Relaxed structures from a DFT study of interstitial H near the interface of HfO2 on GaN(0001)

They can include metastable forms and reference structures, such as a clean host or a free molecule. Learned potentials proposed many of the starting structures, and made any amorphous part.

A periodic cell (Ga150H9Hf72N150O146, charge -1), relaxed in HSE06:
527
Lattice="11.037 11.47 0 -11.92 11.47 0 0.3635 -0.1144 23.3649" pbc="T T T"
N -2.522 2.603 0.098
N 2.57 3.975 0.114
N -6.588 6.387 0.13
N 4.892 6.384 0.121
N 1.836 7.023 0.143
N -1.228 7.871 0.106
N -10.486 10.253 0.119
N 0.998 10.251 0.115
N -5.199 11.891 0.092
N 6.28 11.89 0.078
N -2.969 14.07 0.09
N -6.142 14.845 0.089
N 5.337 14.854 0.087
N 2.128 15.446 0.119
N 1.397 18.494 0.146
N -1.671 19.341 0.099
N 0.571 1.588 0.203
N -0.497 4.721 0.162
N -4.482 8.633 0.217
N 6.998 8.635 0.206
N -7.314 9.346 0.222
N 4.166 9.344 0.216
N 0.133 13.061 0.193
N -0.943 16.192 0.158
N -3.468 5.637 0.281
N -2.147 10.925 0.333
N 9.331 10.925 0.333
N -3.912 17.107 0.274
N -8.252 12.448 0.374
N 3.228 12.449 0.367
Ga 4.373 4.569 0.723
Ga 0.555 8.427 0.706
Ga -2.662 9.077 0.726
Ga 3.931 16.043 0.723
Ga 0.113 19.897 0.702
Ga -3.103 20.547 0.724
Ga -0.741 2.911 0.833
Ga -3.929 3.788 0.784
Ga 1.265 5.258 0.803
Ga -1.642 6.105 0.831
Ga -5.641 10.076 0.847
Ga 5.84 10.075 0.842
Ga -8.682 10.596 0.769
Ga 2.8 10.596 0.768
Ga -3.435 12.314 0.791
Ga 8.044 12.316 0.787
Ga -1.185 14.38 0.823
Ga -4.373 15.257 0.782
Ga 0.82 16.731 0.801
Ga -2.086 17.578 0.827
Ga 3.557 7.607 0.89
Ga -6.528 13.095 0.877
Ga 4.954 13.1 0.866
Ga -9.673 13.671 0.902
Ga 1.807 13.671 0.902
Ga -5.291 18.331 0.944
Ga 3.114 19.081 0.893
Ga -4.848 6.859 0.951
Ga -11.815 11.385 0.995
Ga -0.333 11.387 0.985
N 4.444 4.576 2.723
N 0.516 8.392 2.709
N -2.595 9.135 2.728
N 4.004 16.047 2.724
N 0.072 19.864 2.708
N -3.038 20.607 2.725
N -0.798 3.004 2.801
N -3.901 3.816 2.758
N 1.36 5.319 2.767
N -1.698 6.102 2.786
N 3.579 7.621 2.817
N -5.651 9.977 2.802
N 5.827 9.977 2.796
N -8.749 10.668 2.764
N 2.732 10.667 2.76
N -3.45 12.233 2.756
N 8.028 12.234 2.753
N -6.539 13.011 2.809
N 4.941 13.012 2.8
N -9.65 13.73 2.838
N 1.83 13.728 2.835
N -1.242 14.473 2.792
N -4.344 15.286 2.756
N 0.916 16.789 2.764
N -2.143 17.573 2.781
N -5.255 18.327 2.848
N 3.137 19.092 2.821
N -4.812 6.856 2.854
N -0.373 11.414 2.883
N -0.816 22.885 2.891
Ga -2.575 2.536 3.413
Ga 2.698 4.061 3.409
Ga -0.39 4.803 3.419
Ga -3.456 5.588 3.432
Ga 4.889 6.336 3.43
Ga 1.8 7.105 3.402
Ga -1.251 7.895 3.385
Ga -4.346 8.666 3.413
Ga 7.131 8.666 3.412
Ga -7.42 9.42 3.406
Ga 4.059 9.418 3.405
Ga -10.496 10.139 3.427
Ga 0.983 10.139 3.424
Ga -2.167 10.912 3.412
Ga 9.308 10.913 3.414
Ga -5.206 11.744 3.43
Ga 6.272 11.744 3.428
Ga -8.31 12.45 3.41
Ga 3.172 12.45 3.405
Ga -3.017 14.007 3.41
Ga -6.123 14.807 3.396
Ga 5.357 14.806 3.394
Ga 2.256 15.531 3.402
Ga -0.835 16.273 3.41
Ga -3.9 17.06 3.429
Ga 4.447 17.806 3.429
Ga 1.356 18.576 3.398
Ga -1.695 19.366 3.382
Ga 0.507 1.748 3.469
Ga 0.064 13.217 3.461
N 5.367 14.781 5.35
N 0.501 1.762 5.408
N 2.708 4.067 5.368
N -0.382 4.819 5.383
N -3.461 5.594 5.382
N 4.913 6.355 5.375
N 1.818 7.113 5.365
N -1.257 7.887 5.357
N -4.343 8.649 5.37
N 7.133 8.649 5.367
N -7.429 9.407 5.364
N 4.05 9.405 5.361
N 0.955 10.157 5.377
N -2.151 10.927 5.366
N 9.326 10.928 5.368
N -5.215 11.71 5.372
N 6.264 11.71 5.369
N -8.315 12.461 5.361
N 3.165 12.462 5.355
N 0.059 13.231 5.399
N -3.019 13.999 5.373
N 8.461 13.997 5.377
N -6.113 14.781 5.35
N 2.267 15.537 5.36
N -0.827 16.289 5.373
N -3.907 17.065 5.379
N 4.472 17.826 5.375
N 1.374 18.584 5.361
N -1.702 19.358 5.352
N 0.515 21.631 5.381
Ga 2.279 2.271 5.986
Ga -0.817 3.044 6.037
Ga 4.478 4.574 5.994
Ga 1.382 5.337 6.018
Ga -1.694 6.107 6.014
Ga -4.796 6.871 6.007
Ga 6.68 6.873 6.011
Ga 3.586 7.629 6.006
Ga 0.501 8.38 6.023
Ga -2.582 9.15 6.022
Ga 8.891 9.152 6.022
Ga -5.667 9.921 6.001
Ga 5.811 9.922 6.004
Ga -8.753 10.677 5.998
Ga 2.724 10.676 5.991
Ga -0.381 11.436 5.994
Ga 11.095 11.437 5.998
Ga -3.455 12.209 6.013
Ga 8.021 12.209 6.019
Ga -6.545 12.984 5.971
Ga 4.935 12.982 5.97
Ga 1.837 13.74 5.976
Ga -1.259 14.513 6.027
Ga -4.344 15.278 5.996
Ga 7.137 15.276 5.997
Ga 4.036 16.044 5.988
Ga 0.937 16.804 6.003
Ga -2.139 17.578 6.007
Ga 3.142 19.1 5.997
Ga 0.055 19.853 6.014
N 2.281 2.272 7.931
N 4.491 4.57 7.933
N -5.673 9.912 7.949
N 5.804 9.914 7.949
N -8.759 10.681 7.945
N 2.712 10.685 7.932
N -0.384 11.455 7.945
N -6.535 12.966 7.91
N 4.945 12.966 7.909
N 1.837 13.746 7.919
N -4.334 15.273 7.946
N 7.148 15.272 7.947
N 4.049 16.046 7.929
N -0.807 3.051 8.009
N 1.386 5.343 7.986
N -1.699 6.105 7.976
N -4.799 6.875 7.967
N 6.677 6.877 7.969
N 3.588 7.63 7.963
N 0.495 8.382 7.981
N -2.582 9.156 7.979
N 8.892 9.16 7.976
N 11.095 11.456 7.951
N -3.453 12.195 7.965
N 8.023 12.196 7.971
N -1.25 14.518 7.997
N 0.941 16.808 7.967
N -2.142 17.576 7.967
N 3.14 19.1 7.958
N 0.049 19.858 7.97
Ga 2.731 4.052 8.55
Ga -8.299 12.475 8.541
Ga 3.175 12.476 8.527
Ga -6.111 14.745 8.535
Ga 5.368 14.747 8.527
Ga 2.287 15.523 8.538
Ga 0.533 1.753 8.595
Ga -0.379 4.852 8.642
Ga -3.472 5.597 8.585
Ga 4.909 6.354 8.608
Ga 1.838 7.131 8.635
Ga -1.275 7.884 8.647
Ga -4.349 8.662 8.632
Ga 7.125 8.664 8.644
Ga -7.433 9.411 8.594
Ga 4.04 9.419 8.596
Ga 0.941 10.185 8.562
Ga -2.123 10.93 8.633
Ga 9.351 10.931 8.64
Ga -5.229 11.688 8.582
Ga 6.247 11.682 8.6
Ga 0.091 13.223 8.587
Ga -3.028 13.978 8.577
Ga 8.451 13.975 8.588
Ga -0.824 16.318 8.626
Ga -3.917 17.072 8.587
Ga 4.467 17.829 8.591
Ga 1.379 18.595 8.601
Ga -1.722 19.357 8.634
Ga 0.501 21.657 8.562
N 3.19 12.499 10.447
N 5.375 14.734 10.448
N 2.762 4.036 10.485
N -3.496 5.59 10.535
N -7.448 9.418 10.549
N 4.001 9.463 10.527
N 0.923 10.203 10.496
N -5.221 11.668 10.527
N 6.249 11.664 10.542
N -8.276 12.483 10.466
N -3.026 13.954 10.546
N -6.097 14.713 10.46
N 2.322 15.518 10.473
N -3.93 17.06 10.531
N 0.497 21.673 10.497
N 0.565 1.767 10.568
N -0.369 4.862 10.649
N 4.885 6.323 10.56
N 1.834 7.136 10.616
N -1.283 7.882 10.601
N -4.36 8.674 10.583
N 7.131 8.679 10.589
N -2.102 10.937 10.595
N 9.378 10.943 10.602
N 0.121 13.238 10.559
N 8.451 13.953 10.558
N -0.808 16.324 10.628
N 4.44 17.831 10.555
N 1.36 18.593 10.582
N -1.721 19.357 10.585
Ga -4.365 15.262 11.046
Ga 2.366 2.271 11.129
Ga -0.804 3.033 11.072
Ga 4.53 4.514 11.116
Ga 1.479 5.298 11.13
Ga -4.809 6.893 11.145
Ga 0.482 8.45 11.128
Ga -8.77 10.722 11.083
Ga 2.692 10.742 11.065
Ga 4.949 12.966 11.144
Ga 1.922 13.751 11.117
Ga -1.247 14.502 11.061
Ga 7.106 15.255 11.051
Ga 4.085 16.002 11.107
Ga 1.025 16.756 11.123
Ga 0.03 19.923 11.114
Ga 6.657 6.896 11.179
Ga -0.346 11.455 11.247
Ga -3.479 12.14 11.155
Ga 7.988 12.133 11.177
Ga -6.52 12.957 11.169
Ga 3.125 19.127 11.19
Ga -1.772 6.126 11.299
Ga 3.639 7.702 11.282
Ga -2.594 9.159 11.334
Ga 8.885 9.159 11.329
Ga -5.704 9.936 11.262
Ga 5.748 9.91 11.322
Ga 11.136 11.453 11.251
Ga -2.203 17.595 11.273
H 5.221 8.175 12.131
O -0.883 2.793 12.921
H 8.885 9.244 12.884
H -2.633 9.254 12.888
O -8.974 11.031 12.865
O 2.491 11.045 12.854
O 4.864 12.863 12.944
O -1.328 14.261 12.911
O -4.406 15.123 12.914
O 7.067 15.152 12.919
O -7.136 15.643 12.947
O 4.344 15.723 12.934
O 1.598 16.746 12.94
O 2.491 2.401 13.024
O 2.019 5.258 12.955
O 6.618 6.749 13.046
O -5.073 6.889 12.987
O 0.565 8.63 13.008
O -6.544 12.718 12.971
O 2.036 13.887 13.011
O 0.2 20.099 12.987
O 0.335 0.084 13.12
O -2.204 6.248 13.075
O -5.828 9.912 13.121
O -0.115 11.562 13.118
O -3.609 12.071 13.077
O 7.868 12.09 13.103
O -2.527 17.713 13.057
O 2.952 19.33 13.075
O 3.241 7.879 13.181
O 5.665 10.15 13.198
Hf 1.49 7.048 13.9
Hf -3.102 13.923 13.893
Hf 8.37 13.937 13.893
Hf 1.084 18.516 13.897
Hf 0.687 1.93 13.992
Hf 5.207 7.994 14.001
Hf 0.25 13.41 13.978
Hf -5.054 5.091 14.089
Hf -5.501 16.491 14.108
Hf -6.34 8.029 14.184
Hf -8.001 12.292 14.178
Hf 3.474 12.309 14.152
Hf 3.303 4.337 14.314
Hf -10.249 10.203 14.33
Hf 1.221 10.205 14.318
Hf 2.886 15.814 14.324
O 4.7 6.033 14.541
Hf -4.613 11.088 14.602
Hf 6.872 11.078 14.637
O 4.258 17.503 14.621
O -0.062 5.949 14.73
O -0.467 17.462 14.721
O 6.84 8.958 14.922
O -2.509 4.093 15.045
Hf -2.06 6.177 15.016
O -4.681 9.018 14.995
O -2.953 15.558 15.041
Hf -2.487 17.644 14.989
O -10.041 12.274 15.144
O 1.425 12.293 15.146
O 1.474 3.408 15.211
O -8.397 10.451 15.169
O 3.052 10.476 15.168
O 1.026 14.892 15.196
O -1.02 1.821 15.354
O 2.406 5.91 15.438
O -1.469 13.308 15.361
O 3.514 14.014 15.446
O 1.979 17.382 15.426
O 1.409 8.27 15.5
O 5.114 11.889 15.539
O -4.199 13.171 15.482
O 7.321 13.188 15.528
O -7.954 13.994 15.453
O 1.007 19.756 15.476
O -4.061 6.288 15.559
O -6.357 11.841 15.56
O -4.469 17.726 15.592
O -0.16 10.17 15.785
O -5.924 15.55 15.832
O 5.581 15.555 15.78
O -0.585 21.634 15.798
O -2.951 10.746 15.871
O 8.564 10.695 15.877
O -7.192 8.373 16.113
O 4.288 8.41 16.071
O -1.805 7.942 16.224
O -2.224 19.4 16.219
Hf 0.263 16.422 16.341
Hf 0.691 4.949 16.36
Hf 7.827 8.828 16.619
Hf -3.644 8.883 16.667
Hf 10.262 11.637 16.673
Hf -1.201 11.651 16.675
Hf -5.904 13.679 16.717
Hf 5.571 13.697 16.696
Hf 4.197 10.385 16.817
Hf -2.125 3.125 16.887
O -1.556 5.243 16.88
Hf 3.03 7.168 16.946
Hf -7.296 10.372 16.867
Hf -2.536 14.613 16.891
O -1.933 16.726 16.851
Hf -9.395 13.678 17.043
Hf 2.087 13.677 17.035
Hf 2.548 18.584 17.01
O 6.248 10.177 17.081
Hf -0.009 8.583 17.155
O -5.26 10.155 17.17
Hf -0.442 20.052 17.158
O 4.658 5.871 17.295
O 4.221 17.333 17.33
O 2.42 4.325 17.378
Hf -4.788 5.459 17.424
O 1.998 15.812 17.362
Hf -5.23 16.923 17.414
O 0.842 1.205 17.546
O 0.401 12.684 17.549
O 0.298 18.07 17.514
O -0.123 3.595 17.609
O 0.638 6.579 17.559
O -4.362 14.903 17.578
O 7.092 14.914 17.588
O -0.541 15.087 17.632
O -8.364 11.982 17.713
O 3.104 11.982 17.71
O -4.538 7.498 17.896
O 6.901 7.501 17.894
O 2.037 8.883 17.858
O 1.638 20.362 17.86
O -2.11 12.914 18.034
O 9.359 12.898 18.034
O -7.5 14.293 18.115
O 3.983 14.286 18.103
O -0.85 10.194 18.181
O -1.279 21.659 18.187
O 5.673 12.376 18.341
O -5.798 12.395 18.37
O -3.28 9.588 18.682
O 8.196 9.562 18.653
Hf 3.828 4.759 18.783
O 4.428 9.812 18.807
Hf 3.391 16.191 18.807
O -3.509 17.264 18.819
Hf -1.118 5.616 18.862
O -3.093 5.771 18.859
O -7.065 9.851 18.87
Hf -1.545 17.084 18.859
O 3.077 6.733 19.043
Hf 6.378 10.551 19.13
O 2.628 18.176 19.084
O -1.486 19.108 19.123
Hf 0.045 2.251 19.19
O -1.153 7.644 19.156
Hf -5.104 10.565 19.185
Hf -0.392 13.731 19.199
O -6.054 16.313 19.241
O 5.424 16.298 19.249
O 2.121 2.705 19.337
O 1.686 14.209 19.338
Hf -7.584 12.626 19.617
Hf 3.895 12.606 19.607
O -1.395 3.718 19.657
Hf -3.542 7.592 19.712
Hf -8.629 8.915 19.723
Hf 2.859 8.902 19.693
O -1.849 15.19 19.653
Hf -4.015 19.063 19.7
Hf 9.645 10.465 19.939
Hf -1.829 10.476 19.955
O -0.087 0.556 20.313
O -0.505 12.026 20.309
O -5.035 8.905 20.437
O 6.433 8.913 20.428
O -9.16 10.691 20.37
O 2.355 10.688 20.358
O -3.555 11.641 20.444
O 7.916 11.619 20.412
O 5.276 11.509 20.717
O -6.37 13.977 20.702
O 5.113 13.957 20.697
O 1.367 5.106 20.765
O 1.341 7.875 20.831
O -6.204 11.536 20.753
O 0.922 16.579 20.788
O 3.906 4.711 20.944
O 0.911 19.351 20.857
O -2.447 8.763 21.033
O 3.468 16.163 20.96
O -2.884 20.206 20.988
O -1.406 5.887 21.095
O -7.476 7.921 21.138
O 3.996 7.915 21.129
Hf -5.767 15.88 21.147
O -1.853 17.363 21.074
O -4.585 6.452 21.188
O -0.305 9.857 21.236
Hf 5.73 15.863 21.151
O -5.035 17.931 21.176
O -0.766 21.33 21.249
O 0.202 2.836 21.301
Hf -0.651 7.828 21.305
O -8.96 12.936 21.338
O 2.515 12.936 21.325
O -0.25 14.312 21.298
O -3.989 14.886 21.284
O 7.497 14.857 21.28
Hf -1.081 19.296 21.294
Hf 2.144 3.334 21.425
Hf 2.63 6.437 21.435
Hf 1.696 14.802 21.439
Hf 2.204 17.9 21.437
Hf -4.824 12.811 21.504
Hf 6.653 12.783 21.478
Hf -10.487 11.41 21.617
Hf 1.016 11.395 21.605
Hf -1.474 3.915 21.684
Hf -1.925 15.393 21.68
Hf -5.69 8.013 22.063
Hf 5.78 8.023 22.057
H -3.651 17.227 22.649
H -3.206 5.757 22.656
H -1.682 10.81 22.689
H 9.803 10.808 22.689
H -7.946 12.438 22.722
H 3.532 12.44 22.716
